Compound & Case & Theory & Remark & Result \\
\hline
(110)-oriented silicon passivated with one hydrogen atom on each topmost atom & ordered monolayer of the alkyne C8H6 (Si-H* + R-C≡CH → Si-CH=CHR*, R = phenyl), molecular coverage 3.19 nm⁻², 2 per periodic cell & rev-vdW-DF2 & - & average number of bonds formed with the substrate 1 per molecule; average C–Si bond length (molecule–surface) 1.87 Å \\
adsorbate-free anatase TiO$_2$(101) & ordered monolayer of the phosphonic acid C7H9O3P (R-PO(OH)2 → RPO3H* + H*, R = benzyl, H* on a surface anion), molecular coverage 3.45 nm⁻², 2 per periodic cell & rev-vdW-DF2 & - & average number of bonds formed with the substrate 1.5 per molecule; average O–Ti bond length (molecule–surface) 2.02 Å \\
bare (10$\bar{1}$0) surface of GaN & ordered monolayer of the carboxylic acid C13H10O2 (R-COOH → RCOO* + H*, R = biphenyl-4-yl, H* on a surface anion), molecular coverage 3.04 nm⁻², 1 per periodic cell & rev-vdW-DF2 & - & average number of bonds formed with the substrate 2 per molecule; average O–Ga bond length (molecule–surface) 1.99 Å \\
α-quartz SiO2(10-10) with 7.6 vicinal silanols per nm² & ordered monolayer of the aminosilane C10H17NSi (O-H* + R-SiMe2(NMe2) → O-SiMe2R* + HNMe2, R = phenyl), molecular coverage 2.55 nm⁻², 2 per periodic cell & rev-vdW-DF2 & - & average number of bonds formed with the substrate 1 per molecule; average Si–O bond length (molecule–surface) 1.71 Å \\
bare (110)-oriented tantalum surface & ordered monolayer of the carboxylic acid C19H38O2 (R-COOH → RCOO* + ½ H2, R = octadecyl), molecular coverage 3.72 nm⁻², 2 per periodic cell & rev-vdW-DF2 & a carboxylate has bent over, and binds through its carbon too & average number of bonds formed with the substrate 8 per molecule \\
bare Ag(111) & ordered monolayer of the carboxylic acid C13H10O2 (R-COOH → RCOO* + ½ H2, R = biphenyl-4-yl), 4.63 molecules per nm², 2 per cell & rev-vdW-DF2 & - & average number of bonds formed with the substrate 3 per molecule; average O–Ag bond length (molecule–surface) 2.35 Å \\
bare (111)-oriented iridium surface & ordered monolayer of the thiol C2H6S (R-SH → RS* + ½ H2, R = ethyl), molecular coverage 4.49 nm⁻², 2 per periodic cell & rev-vdW-DF2 & - & average number of bonds formed with the substrate 2.5 per molecule; average S–Ir bond length (molecule–surface) 2.45 Å \\
adsorbate-free rutile-type SnO$_2$(110) & ordered monolayer of the carboxylic acid C8H8O2 (R-COOH → RCOO* + H*, R = benzyl, H* on a surface anion), molecular coverage 4.66 nm⁻², 2 per periodic cell & rev-vdW-DF2 & sensitive to the slab's thickness; not every molecule is bonded to the surface; protons moved, so the layer isn't quite the equation's product & average number of bonds formed with the substrate 1 per molecule; average O–Sn bond length (molecule–surface) 2.17 Å \\